Calculated properties

## R3m BaTiO₃(11-20) grown on Pm-3m SrTiO₃(100), fit 2
r2SCAN+rVV10 results
work per unit area to separate the interface into two free surfaces: 1.24 J m-2
shortest distance across the interface: 1.93 Å
interface dipole potential: -0.583 eV

## GaP(100) with a TiC overlayer
r2SCAN results
interface energy: 0.419 J m-2

## P-3m1 Ge2Sb2Te5(0001) on Pca21 ZrO2(100)
r2SCAN+rVV10 results
work per unit area to separate the interface into two free surfaces: 0.346 J m-2
shortest distance across the interface: 3.17 Å
interface dipole potential: -0.413 eV

## AlAs(001) with a Tm overlayer
r2SCAN results
interface energy: -1.93 J m-2

## Im-3m Li(110) grown on Pm-3m CoGa(110)
r2SCAN+rVV10 results
work per unit area to separate the interface into two free surfaces: 2.03 J m-2
shortest distance across the interface: 2.42 Å
work function of Li minus that of CoGa: -1.71 eV

## junction between β-Al₀.₂₅Ga₁.₇₅O₃ and β-Ga₂O₃, pseudomorphic on β-Ga₂O₃(−201)
a dielectric-dependent hybrid + SOC results
remark: this method failed a lab check: barrier for holes
valence band step from β-Ga₂O₃ to β-Al₀.₂₅Ga₁.₇₅O₃: -0.0458 eV

## Pbcn Rh₂O₃(100) covered by Pnma NaMgF₃(010), fit 2
r2SCAN+rVV10 with HSE06 band edges results
valence band step from Rh₂O₃ to NaMgF₃: -3.66 eV
conduction band step from Rh₂O₃ to NaMgF₃: 3.39 eV

## R-3m Sb(0001) grown on P4₂/nmc HgI₂(001)
r2SCAN+rVV10 results
remark: this method failed a lab check: work of separation
work per unit area to separate the interface into two free surfaces: 0.207 J m-2

## hexagonal Ni₃SiTi₂ in P6₃/mmc, #194, compare: mixture
RPBE against the same mixture relaxed again results
RPBE formation energy with respect to the mixture of competing phases: 33 meV per atom

## F-43m LiAlGe(100) grown on C2/m Ga₂O₃(100), fit 2
r2SCAN+rVV10 results
work per unit area to separate the interface into two free surfaces: 0.984 J m-2
shortest distance across the interface: 1.84 Å

## Pm-3m CuAu₃(110) grown on Pna2₁ CdP₂(100)
r2SCAN+rVV10 results
remark: this method failed a lab check: work of separation
work per unit area to separate the interface into two free surfaces: 1.65 J m-2

## P4/nmm SrHBr(001) on F-43m InP(110), fit 2
r2SCAN+rVV10 results
work per unit area to separate the interface into two free surfaces: 0.182 J m-2
shortest distance across the interface: 3.42 Å
interface dipole potential: -0.0755 eV

## R-3m RbDyO₂(10-14) grown on F-43m ZnTe(110)
r2SCAN+rVV10 results
work per unit area to separate the interface into two free surfaces: 0.467 J m-2
shortest distance across the interface: 1.89 Å
interface dipole potential: -1.86 eV

## palmierite-type Ba₃Nb₂O₈ in R-3m, #166
HSE06 results
theoretical energy gap: 6.1 eV

## Fm-3m CaO(100) covered by P6₃/mmc InGaO₃(10-12)
r2SCAN+rVV10 with HSE06 band edges results
valence band step from CaO to InGaO₃: -1.00 eV
conduction band step from CaO to InGaO₃: -3.01 eV

## P4/nmm BaHCl(001) grown on P4₂/mnm TiO₂(100), fit 2
r2SCAN+rVV10 results
work per unit area to separate the interface into two free surfaces: 0.220 J m-2
shortest distance across the interface: 3.01 Å
interface dipole potential: 0.126 eV

## Fm-3m BaO(100) on Cmc21 BaZnF4(010)
r2SCAN+rVV10 with HSE06 band edges results
valence band step from BaZnF₄ to BaO: 4.17 eV
conduction band step from BaZnF₄ to BaO: 0.226 eV

## R-3m Sb(01-15) grown on I4₁/amd Mo₂N(101), fit 2
r2SCAN+rVV10 results
shortest distance across the interface: 2.72 Å
work function of Sb minus that of Mo₂N: 0.546 eV

## F-43m AlAs(111)A grown on I222 Ag₂BaSnSe₄(010)
r2SCAN+rVV10 results
work per unit area to separate the interface into two free surfaces: 1.05 J m-2
shortest distance across the interface: 2.31 Å
interface dipole potential: -0.334 eV

## Pm-3m Fe4N(100) on I4/mmm NbGa3(001)
r2SCAN+rVV10 results
work per unit area to separate the interface into two free surfaces: 4.60 J m-2
shortest distance across the interface: 2.56 Å
work function of Fe₄N minus that of NbGa₃: -0.209 eV

## monolayer TiS3 on Rh(100)
r2SCAN+rVV10 results
remark: the sheet didn't stay whole
Wad (unrelaxed): 3.46 J m-2
interlayer distance: 1.91 Å
contact work function: 5.21 eV
sheet-induced vacuum level shift: -0.210 eV

## R-3m RbTmS₂(0001) grown on Fm-3m CeO₂(111)
r2SCAN+rVV10 results
work per unit area to separate the interface into two free surfaces: 0.453 J m-2
shortest distance across the interface: 3.25 Å
interface dipole potential: -3.01 eV

## I4/mcm TlInSe2(100) on I41/a SrMoO4(101)
r2SCAN+rVV10 with HSE06 band edges results
valence band step from SrMoO₄ to TlInSe₂: 1.98 eV
conduction band step from SrMoO₄ to TlInSe₂: -2.25 eV

## P63/mmc Ti2AlC(0001) on P63/mmc Zr(10-10)
r2SCAN+rVV10 results
work per unit area to separate the interface into two free surfaces: 3.75 J m-2
shortest distance across the interface: 2.77 Å
work function of Ti₂AlC minus that of Zr: 0.939 eV

## P-3m1 Nd₂O₃(01-11) grown on P3₂21 SiO₂(10-10)
r2SCAN+rVV10 results
shortest distance across the interface: 1.58 Å

## junction between Al₀.₁₂₅Ga₀.₈₇₅As₀.₉₃₇₅P₀.₀₆₂₅ and In₀.₅Al₀.₃₁₂₅Ga₀.₁₈₇₅P, pseudomorphic on In₀.₄₃₇₅Al₀.₅₆₂₅P(001)
HSE06 + SOC results
conduction band step from Al₀.₁₂₅Ga₀.₈₇₅As₀.₉₃₇₅P₀.₀₆₂₅ to In₀.₅Al₀.₃₁₂₅Ga₀.₁₈₇₅P: 0.131 eV
valence band step from In₀.₅Al₀.₃₁₂₅Ga₀.₁₈₇₅P to Al₀.₁₂₅Ga₀.₈₇₅As₀.₉₃₇₅P₀.₀₆₂₅: 0.570 eV
theoretical Eg(Al₀.₁₂₅Ga₀.₈₇₅As₀.₉₃₇₅P₀.₀₆₂₅): 1.50 eV
theoretical Eg(In₀.₅Al₀.₃₁₂₅Ga₀.₁₈₇₅P): 2.20 eV

## SiO₂(0001) (quartz type)/Au(111) interface
r2SCAN+rVV10 with HSE06 band edges results
φBn: 3.08 eV
measured: Au on SiO2 (amorphous): Schottky barrier for electrons 4.2 eV (film, metal-SiO2-Si(100) tunnel diodes, oxide 2-4 nm, mean value, C-V curves)

## tetragonal ordered CdGe₀.₅Si₀.₅As₂(114) slab in I-4, #82
r2SCAN+rVV10 results
surface energy: 0.8 J m-2

## Pbcn MgNb₂O₆(010) grown on I4₁/a ZrGeO₄(001)
r2SCAN+rVV10 results
work per unit area to separate the interface into two free surfaces: 2.18 J m-2
shortest distance across the interface: 2.21 Å
interface dipole potential: -0.124 eV

## Im-3m Nb(110) grown on C2/m Y₂Si₂O₇(110)
r2SCAN+rVV10 results
remark: this method failed a lab check: work of separation
work per unit area to separate the interface into two free surfaces: 1.40 J m-2

## monoclinic ordered Ba₃Sb₀.₅P₁.₅ in P2₁/m, #11
HSE06 with spin-orbit coupling where it matters, over all directions results
effective mass of electrons: 0.54 mₑ

## Fm-3m Ag(110) grown on P4₂/nmc HfO₂(100), fit 2
r2SCAN+rVV10 results
remark: this method failed a lab check: work of separation
work per unit area to separate the interface into two free surfaces: 0.903 J m-2